Within rev-vdW-DF2 with spin-orbit coupling, AbBcA BaCcB-stacked bilayer In2S3 (α-In2Se3 structure) with the tetrahedral sides facing outward (at -2% biaxial strain, sites lettered from the bottom, anions in capitals) (remark: not checked against measurements; a layer's own planes slip at some shifts, so it may keep its form only by symmetry) is found to have a VBM at Γ relative to the vacuum level above of -5.567 eV, a layer-projected weight of the valence band maximum (VBM) on layer 1 from the bottom of 54 %, a layer-projected weight of the valence band maximum (VBM) on layer 2 from the bottom of 46 %, a Γ-point CB edge position vs. top vacuum level of -4.577 eV, a projected weight of the lowest-energy conduction band state on layer 1 from the bottom of 49 % and a projected weight of the lowest-energy conduction band state on layer 2 from the bottom of 51 %.
Within DFT (r2SCAN), Ga on Sb's site next to interstitial H in zinc-blende GaSb (F-43m) (charge -1, Cs but nearly C3v symmetry, local vibrational mode: the 3rd highest of 5, a bend or wag of H across its bonds to Ga and Ga) (remark: less sure, as it changed much with one k-point) is found to have a kinetic energy distribution (KED) fraction for the H atom in the defect of 0.63, a fraction of the mode's kinetic energy on a Ga atom 1.70 Å from the defect's H atom of 0.14, a modal KE fraction (nearby Ga, higher value of 2) of 0.07, a modal KE fraction (nearby Ga, lower value of 2) of 0.07 and a displacement angle θ relative to ⟨110⟩ (defect H) of 2 deg.
a free-standing (111) film of 6 cation layers cut from polar orthorhombic (Pca21) Hf0.5Zr0.5O2 (polar axis c, Hf and Zr in alternate planes, with 1 × (OH⁻ added on the positive face and H⁺ added on the negative face), doped with 1 Sr for Hf and 1 O vacancy per 45 Å² cell, dopants in the outermost cation layer at the polarization's positive face) was studied in PBEsol on r2SCAN+rVV10 geometries (remark: not checked against measurements; includes a lasting rearrangement of the host), where its energy to dissolve NaCl-structure SrO in the host and precipitate monoclinic HfO2 equals -1.728 eV per Sr.
Mg interstitial in a-ZrO2 (charge +2, mean over cells) was studied in r2SCAN+rVV10 on r2SCAN geometries (remark: not checked against measurements; a learned potential made the glass), where its migration barrier over 10 Å from the lowest-energy site equals 3.20 eV.
A sulfur substitutional on nitrogen next to a sulfur substitutional on nitrogen (SN–SN) in AlN (in its lowest form at each charge) was studied in DFT (r2SCAN) (remark: the pair may not be bound; its two charges lie on unlike sites or axes; not checked against measurements), where its (+1/0) CTL above the VBM equals 4.55 eV, its rate of change with pressure of E_T − E_V for the (+1/0) level equals 10 meV/GPa and its pressure derivative of the (+1/0) level depth below the conduction-band minimum equals 32 meV/GPa.
the reactant complex of the gas-phase protolysis ReCl5 + CH3CH(CH3)OH → Re(CH3CH(CH3)O)Cl4 + HCl (triplet) was studied in ωB97X-V, where its Re–Cl distance (bond broken in the reaction) equals 2.33 Å, its Mayer bond order of the Re–Cl bond broken in the reaction equals 0.96, its H–O distance (bond broken in the reaction) equals 0.97 Å, its Mayer bond order of the H–O bond broken in the reaction equals 0.91, its Re-O internuclear distance for the bond formed in going from reactants to products equals 2.17 Å and its MBO(Re–O) for the bond formed during the reaction equals 0.40.
Within PBE0-D3(BJ) on r2SCAN+rVV10 geometries, the reaction Si-N + CH3OH → Si-OCH3 + H-N of one molecule with one Si-N bond in non-crystalline SiBCN with 8 atom % H (represented by Si28B24N54C8H10) (at one 1.75 Å bond picked as typical, with the attacked Si bonded to 4 N, and the leaving N to 3 Si at angles of 99° and 125° to the bond) (remark: the glass is a bond-switching model; this glass's gap and easiest reactions may be those of defects; the attacked bond doesn't fully break) is found to have a calculated E_g (Γ point, TS) of 3.77 eV and a calculated supercell band gap at Γ in the product state of 3.78 eV.
MoO2Br2 adsorbed on Mo(321) with an Al precoverage of 5.4 nm⁻² (1.11 nm² cell) was studied in r2SCAN+rVV10//rev-vdW-DF2 (remark: the same calculation in rev-vdW-DF2 missed its lab check on clean surfaces; it may split as it lands; an adsorbed state may be short-lived), where its weakening of adsorption relative to the clean surface (positive if weaker) equals 1.30 eV.
Within DD-RSH-CAM, a beryllium substitutional on calcium (BeCa) in fluorite CaF2 (remark: this charge state isn't settled) is found to have a closest beryllium–fluorine distance, charge state +3 of 1.53 Å, a displacement of Be from the lattice site in charge state +3 of 0.97 Å, a closest beryllium–fluorine distance, charge state +1 of 1.49 Å, a displacement of Be from the lattice site in charge state +1 of 1.05 Å, a closest beryllium–fluorine distance, charge state 0 of 1.53 Å and a displacement of Be from the lattice site in charge state 0 of 1.12 Å.
Within RPBE-D3//r2SCAN+rVV10, acetic acid adsorbed on bare tetragonal SrTiO3(001), SrO-ended (coverage 0.83 per nm², intact) (remark: the real surface's reconstruction is left out; at best metastable, as a reacted form is lower in r2SCAN+rVV10) is found to have an adsorption energy (negative if bound) of -1.49 eV.
Antisite gallium on the zinc sublattice next to interstitial oxygen (Ga_Zn–O_i) in InGaZnO4 (P2/m) (Ga and Zn ordered in rows, charge -1, C1 symmetry, further mode above the host's phonon bands: the only one calculated, largest on an O with 2 Ga and 1 Zn as neighbours) was studied in DFT (r2SCAN) (remark: the defect has a further local mode, which wasn't calculated), where its harmonic frequency equals 848 cm⁻¹.
A rhenium substitutional on aluminum (ReAl) in sapphire (Al2O3) (charge -1, spin 1/2, about C1 symmetry, nucleus: Al with 6 O at 1.85 to 2.00 Å, 3.55 Å from the atom with the most spin) was studied in PBEsol on HSE06 geometries (remark: the isotropic part lacks core polarization), where its isotropic component of the aluminum-27 hyperfine interaction equals 22.9 MHz and its ²⁷Al anisotropic hyperfine constant b (A∥ = a + 2b) equals 1.44 MHz.
Within DFT (r2SCAN), Pca2₁ ZrO2 with Ge on 6.25% and Ti on 6.25% of the cation sites (stress-free, one quasi-random Zr28Ge2Ti2O64 cell, uniform polarization reversal through the tetragonal structure) (remark: not checked against measurements; the polar phase is strongly distorted) is found to have a polarization switching barrier of 20.2 meV per formula unit, an energy of the polarization-reversed state with respect to the starting state, for a fixed dopant arrangement of 14.7 meV per formula unit and a P_sp (half the switching charge along c) of 31.7 μC cm⁻².
A carbon interstitial defect next to a vacancy on the scandium sublattice (C_i–V_Sc) in ScSi (Cmcm) was studied in RPBE (remark: not checked against measurements; only metastable, as the same atoms are lower as a pair), where its E_f − E_f,min for C sites, Sc-rich limit bounded by zero native defect formation energy equals 5.57 eV, its E_f − E_f,min for C sites, Si-rich limit bounded by zero native defect formation energy equals 1.07 eV and its formation energy relative to the most stable C site, at the midpoint of the chemical potential range equals 2.70 eV.
Mg solute in Ta4N5 (I4/m) (rich limits set by the pure elements or spontaneous vacancies, ignoring other compounds) was studied in PBEsol on r2SCAN geometries (remark: not checked against measurements; this route is in doubt), where its equilibrium activation energy for diffusion by the interstitial mechanism, relative to its most stable site (Ta-rich limit) equals 4.94 eV and its equilibrium activation energy for diffusion by the interstitial mechanism, relative to its most stable site (N-rich limit) equals 6.71 eV.
Within PW6B95-D3(BJ)//ωB97X-D3(BJ), the gas-phase silylation MoCl5 + Si2Cl6 → Mo(SiCl3)Cl4 + SiCl4 (remark: not checked against measurements; an atom bridges the metal and another atom in the product) is found to have an enthalpy change of the reaction at 298 K of -48.3 kJ/mol.
Within rev-vdW-DF2, bulk solid Dy(C5H5)2Cl (chain structure, space group P212121, 4 formula units per primitive cell) (remark: this method missed its lab check on differences between like compounds; melting and decomposition are ignored; this method overstates metal-organics' vapor pressures, on average over tenfold; a very soft mode may overstate the entropy and pressure; this functional's sublimation energies depend on the pseudopotentials) is found to have a common logarithm of the equilibrium vapor pressure in Pa at 25 °C of -7.8, a common logarithm of the equilibrium vapor pressure in Pa at 175 °C of 0.7, a common logarithm of the equilibrium vapor pressure in Pa at 225 °C of 2.3, a common logarithm of the equilibrium vapor pressure in Pa at 275 °C of 3.7 and a sublimation temperature at 1 Torr vapor pressure of 491 K.
Within DFT (r2SCAN), an In atom (neighbours O at 2.08, 2.16, 2.20 and 2.44 Å; nearest metal Ga at 3.06 Å; 2.11 Å from the defect) with the most spin in its sphere at an O vacancy holding one H (charge 0; as H on metal; the missing O was bonded to 1 In and 2 Ga; nearest metals Ga at 1.7 Å, In at 2.1 Å, Ga at 2.4 Å, In at 3.0 Å and Ga at 3.6 Å) in amorphous indium-gallium oxide (1:2 In:Ga) (remark: not checked against measurements; a learned potential made the glass; it may ionize in a larger cell; this method's Ga and In couplings were 30 to 70% too small in two measured radicals; the isotropic part lacks core polarization; this form is never the stable one in HSE06) is found to have an isotropic hyperfine interaction with the indium-115 nucleus of 5859 MHz, a principal value of A(¹¹⁵In) with the smallest magnitude of 5785 MHz, a principal hyperfine parameter A_ii of ¹¹⁵In (second largest in magnitude) of 5790 MHz and a principal ¹¹⁵In hyperfine coupling constant of greatest magnitude of 6002 MHz.
Within r2SCAN ΔSCF on r2SCAN+rVV10 geometries, a Br atom (bonded to 3 W of the surface; one of 2 alike) of reacted TiBr4 (split into Br2Ti (on W) and 2 × Br (on W)) on clean W(110) (coverage 0.88 per nm²) (remark: not checked against measurements; other products may be lower) is found to have a Br 3d5/2 binding energy shift relative to Br bonded to Ti in gas-phase TiBr4 (work function of the adsorbate-free surface added) of -1.20 eV, a Br 3d5/2 BE shift, initial-state part (adsorbate-free surface WF added, reference: Br bonded to Ti in gas-phase TiBr4) of 1.35 eV and an electronic relaxation part of the work-function-corrected bromine 3d5/2 XPS shift vs. Br attached to Ti in TiBr4 vapour (Φ of the adsorbate-free surface added) of -2.55 eV.
A sodium substitutional on zinc (NaZn) in inverse spinel Zn2SnO4 (P4122) (on the 4a site with 6 O neighbours at a mean 2.12 Å) was studied in DD-RSH-CAM, where its closest sodium–oxygen distance, charge state +1 equals 2.22 Å, its displacement of Na from the lattice site in charge state +1 equals 0.11 Å, its closest sodium–oxygen distance, charge state 0 equals 2.20 Å, its displacement of Na from the lattice site in charge state 0 equals 0.10 Å, its closest sodium–oxygen distance, charge state -1 equals 2.22 Å and its displacement of Na from the lattice site in charge state -1 equals 0.03 Å.
A surface Cl atom (bonded to Ge, and to Zn of the adsorbate; 0.1 Å above the adsorbate-free surface's top heavy atom) beside reacted ZnEt2 (split into C2H5ClZn (with Cl from the slab, on Cl) and C2H5 (on Ge)) on Si0.5Ge0.5(100)-(2×1):Cl with one Cl per dimer atom (coverage 0.82 per nm²) was studied in PBEsol ΔSCF on r2SCAN+rVV10 geometries (remark: its lab check passed, but had no case like this; one random arrangement of the alloy; other products may be lower), where its binding energy E_b of the chlorine 2p3/2 level with respect to the vacuum level of the surface without adsorbates (calibrated to one measured line) equals 204.60 eV.
solid Re(C6H5O)(CO)3 (C6H5O has SMILES [O-]C=C1C=CC=C1) (molecular crystal, space group P21/c, 4 formula units per primitive cell) was studied in PBE0-D4//rev-vdW-DF2 (remark: the same calculation in rev-vdW-DF2 missed its lab check on differences between like compounds; melting and decomposition are ignored; this method overstates metal-organics' vapor pressures, on average over tenfold), where its common logarithm of the equilibrium vapor pressure in Pa at 25 °C equals -0.6, its common logarithm of the equilibrium vapor pressure in Pa at 50 °C equals 0.7, its common logarithm of the equilibrium vapor pressure in Pa at 100 °C equals 2.8, its common logarithm of the equilibrium vapor pressure in Pa at 150 °C equals 4.4 and its sublimation temperature at 1 Torr vapor pressure equals 355 K.
Ru (Fm-3m) (under a constant hydrostatic pressure of 4 GPa, in tension along [100], other stresses relaxed, stress and strain counted from the hydrostatic state) was studied in DFT (r2SCAN) (remark: past the first instability in r2SCAN), where its bond length d of the most stretched Ru–Ru pair at a tensile strain of 22.5% equals 2.922 Å, its bond length d of the most stretched Ru–Ru pair at a tensile strain of 25% equals 2.954 Å, its bond length d of the most stretched Ru–Ru pair at a tensile strain of 27.5% equals 2.987 Å, its bond length d of the most stretched Ru–Ru pair at a tensile strain of 30% equals 3.020 Å and its bond length d of the most stretched Ru–Ru pair at a tensile strain of 32.5% equals 3.054 Å.
Within HISS, a chromium substitutional on titanium (CrTi) in anatase TiO2 (I41/amd) (net spin 2 μB at charge +2 and 1 μB at charge +1) (remark: the same atoms are lower as another defect; the spin is unsure; such values missed their lab check) is found to have an E_em for electron capture at q = +2 (vertical, if radiative) of 1.63 eV.